DFT results

[DFT (PBEsol)] Rb2TlInBr4 (space group P2/m): electron band mass = 0.42 m₀
[r²SCAN+rVV10] Pb5SeTe4 (space group R3m, #160): electron band mass = 0.32 m₀
[DFT-LDA] MgPbSe2 (space group Pmn21): electron band mass = 0.39 m₀
[TASK] NaSnGaF6 (space group P3, #143) (remark: doubtful): electron band mass = 1.47 m₀
[DFT-LDA] Rb2LiIrI2Br4 (space group C2/m) (remark: doubtful): electron band mass = 1.15 m₀
[DFT-LDA] CuGaSiSe4 (space group I-4, #82): electron band mass = 0.16 m₀
[r2SCAN meta-GGA] CsRb3Br8 (space group Cm) (remark: doubtful): electron band mass = 0.99 m₀
[DFT (PBEsol)] ZnAl2SnN4 (space group Pm, #6): electron band mass = 0.17 m₀
[r²SCAN+rVV10] Hf2ZrTiSe8 (space group C2/m, #12) (remark: doubtful): electron band mass = 0.53 m₀
[DFT-LDA] MgCd2C3N6 (space group C2/m, #12) (remark: doubtful): electron band mass = 0.86 m₀
[r2SCAN meta-GGA] KNa3S2 (space group P-4m2, #115): electron band mass = 0.33 m₀
[r2SCAN meta-GGA] SrPbAlNbO6 (space group F-43m) (remark: doubtful): electron band mass = 1.11 m₀
[r2SCAN meta-GGA] Rb3Sc2AlSb3H3 (space group R3) (remark: doubtful): electron band mass = 1.22 m₀
[DFT (PBEsol)] GaAlPSb (space group Pmm2, #25) (remark: doubtful: the gap is so narrow that the bands may be inverted): electron band mass = 0.15 m₀
[MS0] HfZr2SiO8 (space group I-42m, #121): electron band mass = 1.53 m₀
[r2SCAN meta-GGA] Rb2TlNO4 (space group Imm2, #44): electron band mass = 0.87 m₀
[DFT (PBEsol)] AgZnPO4 (space group I-4, #82): electron band mass = 0.43 m₀
[r2SCAN meta-GGA] Rb3MoO3F3 (space group R3): electron band mass = 2.94 m₀
[r2SCAN meta-GGA] YCuSnS3 (space group Ama2, #40): electron band mass = 0.88 m₀
[LAK] CdPbSeTe (space group P3m1, #156): electron band mass = 0.27 m₀
[r2SCAN meta-GGA] CdZn3O4 (space group R-3m): electron band mass = 0.19 m₀
[r2SCAN meta-GGA] Li2CaBr4 (space group C2/m): electron band mass = 0.39 m₀
[TASK] Mg2PbSiP4 (space group I-4, #82): electron band mass = 0.37 m₀
[PBEsol+D3(BJ)] Ca3MgC6 (space group Pm, #6): electron band mass = 0.81 m₀
[SOGGA] AgCuCdGeSeS3 (space group P1, #1) (remark: doubtful: the gap is so narrow that the bands may be inverted): electron band mass = 0.06 m₀
[DFT (PBEsol)] K3SbTe3 (space group R3m, #160): electron band mass = 0.55 m₀
[r2SCAN meta-GGA] Ga7P6As (space group R3m): electron band mass = 0.31 m₀
[HSE06 hybrid DFT] SnHgSe2 (space group P6_3mc, #186): electron band mass = 0.38 m₀
[mBJ] B3PAsSb (space group Imm2, #44): electron band mass = 0.37 m₀
[HSE06 hybrid DFT] ScInGaAl3P6 (space group P3, #143): electron band mass = 0.48 m₀
[r2SCAN meta-GGA] Ag4ICl3 (space group Pm-3m): electron band mass = 0.26 m₀
[DFT (PBEsol)] Fr2ZnCdI6 (space group P-3m1, #164): electron band mass = 0.53 m₀